Computed values

Si_C near the nitrided SiO$_2$/4H-SiC(11$\bar{2}$0) heterointerface, distance to interface 2: 6.8 Å, within 4H-SiC, site coordination: 4 Si by DFT (r2SCAN) (remark: one site in one model; one charge is only metastable; the same calculation in HSE06 missed its lab check) => transition level above valence band of 4H-SiC (+2/+1) -0.31 eV